DFT results

## tetragonal MgTaTi (P4/nmm, no. 129), (110)-oriented surface, 6.9 Å slab
HSE results
work function: 4.04 eV

## orthorhombic Al5BaNiPt (Imm2, no. 44), (010)-oriented surface, 14.4 Å slab
HSE results
remark: doubtful: it includes the strain energy of another functional's geometry
surface energy: 1.24 J/m²

## hexagonal Hf4N3Si (P63/mmc, no. 194), neutral Hf monovacancy (6-fold site), vs. pure elements, 48 atoms/cell
HSE results
remark: doubtful: it includes the strain energy of another functional's geometry
defect formation energy: 1.72 eV

## hexagonal Ru3Ta (P63/mmc, no. 194), (0001)-oriented surface, 8.7 Å slab
r²SCAN results
mean distance to the nearest neighbour: 2.569 Å
distance between the film's outermost nuclei: 6.462 Å
shortest distance between two atoms: 2.552 Å

## rhombohedral Cl3InK (R-3, no. 148), Hg on the In site (site 2 of 2), 1 out of 8
r²SCAN results
lattice constant a: 7.738 Å
lattice constant c: 17.79 Å
mean distance from the doped site to its 6 nearest neighbours: 2.981 Å
change in volume per atom: -1.684 %

## tetragonal CaGaPt2Sn (P4/nmm, no. 129), (101)-oriented surface, 7.9 Å slab
HSE results
density of states within about 0.2 eV of the Fermi level: 0.387 states/eV per atom

## trigonal Ag5Al (P-3m1, no. 164)
r²SCAN+SOC results
remark: doubtful: it includes the strain energy of another functional's geometry
energy of formation: -0.01 eV per atom

## rhombohedral MgSe5Te2Zn6 (R3m, no. 160), neutral Te monovacancy (next to 4 Zn), 42-atom simulation cell
r²SCAN results
mean outward shift of the defect site's first shell of neighbours: -0.394 Å
largest shift of a host atom: 0.694 Å

## tetragonal Bi2ClO4Yb (P4/mmm, no. 123), neutral Cl interstitial, vs. pure elements, 32 atoms/cell
TPSS results
remark: doubtful: it includes the strain energy of another functional's geometry
defect formation energy: 2.14 eV

## tetragonal NbO10VW2 (P4mm, no. 99), neutral O monovacancy (next to 1 V and 1 W), 28-atom simulation cell
GGA-PBEsol results
remark: doubtful: the moment doesn't fit the electron count, so bands are partly filled on this k-mesh
density of states within about 0.4 eV of the Fermi level: 0.300 states/eV per atom
spin polarisation near the Fermi level: 8.98 %
net spin moment of the cell: 3.438 μB
largest spin moment on one atom: 1.467 μB

## orthorhombic Al2InP2Sb (Imm2, no. 44)
GGA-PBEsol results
hole mass (harmonic mean over directions): 0.300 m_e
shear modulus (Hill average): 32.99 GPa
Young's modulus (Hill average): 85.16 GPa
Poisson's ratio (Hill average): 0.291
Vickers hardness (empirical estimate): 4.981 GPa

## trigonal AgAu3Bi2In2Sn2 (P3m1, no. 156)
vdW-DF3-opt2 results
theoretical band gap: 0.00 eV

## hexagonal SrZn2 (P63/mmc, no. 194), (11-20)-oriented surface, 8.7 Å slab
SevenNet-0 (machine-learned potential) results
surface energy: 0.48 J/m²

## monoclinic Cs2Pb2STe2 (C2/m, no. 12), (010)-oriented surface, 13.1 Å slab
GGA-PBEsol results
surface energy: 0.19 J/m²

## monoclinic NiRh4 (C2/m, no. 12)
GGA-PBEsol results
lattice constant a: 4.597 Å
lattice constant b: 2.651 Å
lattice constant c: 10.76 Å
density: 12.03 g/cm³
mean distance to the nearest neighbour: 2.592 Å
mean distance from Ni to its 12 nearest neighbours: 2.603 Å

## orthorhombic Ca4CuNi (Pmn21, no. 31)
HSE results
density of states within about 0.4 eV of the Fermi level: 0.563 states/eV per atom